Computed values

compound  symmetry  case  method  result
Pt6Ge2S  P-62m  -  MS2  calculated VBM–CBM gap 0.00 eV
Fe2Pt3  I4/mmm  on the lattice of Fe2Ni3  MACE-MPA-0 (machine-learned potential)  lowest optical-branch frequency at the BZ center (negative for an imaginary mode) 112.0 cm-1
AlCuBe₂S₄  No. 121  -  PBEsol+D3  CBM effective mass 0.38 m₀
Bi₂ScLi₃  No. 164  -  r2SCAN  B0 43 GPa
SiGe₄C  No. 156  at 6 GPa  HISS  lowest optical-branch frequency at the BZ center (negative for an imaginary mode) 68.81 cm-1
CuAu-ordered AlGaAs₂  -  -  LDA  V/N 22.6 Å³/atom
RbBrF₂  No. 194  -  HSE06  V/N 27.9 Å³/atom
PbHf₂  No. 63  -  PBEsol  V/N 21.8 Å³/atom
Ba2PtCu  R3m  -  r2SCAN  D(E) averaged from about 0.2 eV below to about 0.2 eV above EF 0.849 states/eV per atom; mean magnitude of the group velocity on the Fermi surface 3.451 10⁵ m/s; Drude ħω_p (rms average over x, y and z) 3.289 eV; intraband plasma frequency ωp (E ∥ ab) 3.390 eV; Drude plasma frequency for light polarized along c 3.077 eV; (ρλ)_avg over directions 18.90 10⁻¹⁶ Ω m²
InY₂P  No. 166  -  SevenNet-l3i5 (machine-learned potential)  lowest optical-branch frequency at the BZ center (negative for an imaginary mode) 92.67 cm-1
AuRb₂I  No. 166  -  r2SCAN  ΔEf -1.04 eV per atom
lanthanum nickel borocarbide  No. 139  -  PBEsol+DMFT  largest local d moment surviving at long times in the paramagnet 0.057 Bohr magnetons; largest unscreened (instantaneous) d-shell local moment 1.024 Bohr magnetons; m*/m_band 1.171